Computed values

GGA-PBEsol run on lanthanum nickel zinc silicide (LaNiZnSi2) [I-4m2, No. 119] finished: phonon-limited resistivity at 300 K = 18.2 μΩ cm
r²SCAN run on Pt7Ag [Fm-3m] finished: formation energy = -0.01 eV/atom
phonons alone in PBEsol, at 300 K run on lanthanum yttrium sulfide (LaYS2) [R-3m, No. 166] finished: mean free path of electrons at 300 K = 8.0 nm
r²SCAN+rVV10 run on InCl3 [C2/m] finished: volume = 26.3 Å³/atom
GGA-PBEsol run on praseodymium iridium boride (PrIr2B2) [Fddd, No. 70] finished: rise of pressure for each kelvin at fixed volume and 300 K by PBEsol = 3.42 MPa/K, absolute value of the mean linear thermal expansion at 300 K by PBEsol = 5.7 10⁻⁶/K
r²SCAN run on rhodium iridium oxide (RhIrO4) [I41md, No. 109] (remark: the magnetic order is undecided) finished: net magnetic moment = 0.05 μB/atom
r²SCAN run on PtBeSi3 [P3m1] finished: net magnetic moment = 0.00 μB/atom
r²SCAN+rVV10 run on rubidium platinum telluride (Rb2PtTe2) [Immm, No. 71] finished: theoretical band gap = 1.16 eV
r²SCAN run on LaMgSbO [P4/nmm] finished: formation energy = -2.10 eV/atom
r²SCAN run on Cs2AgGeBr4Cl2 [I4/mmm, No. 139] finished: volume = 30.8 Å³/atom
r²SCAN+rVV10 run on CsCd4As2I3 [P-4m2, No. 115] finished: mean electron effective mass = 0.16 m_e
r²SCAN+D4 run on ScOCl [Pmmn, No. 59] finished: mean electron effective mass = 2.03 m_e